Computed values

[r2SCAN meta-GGA] HfMn6Si6 in P6/mmm, no. 191: atomic volume = 12.9 A^3/atom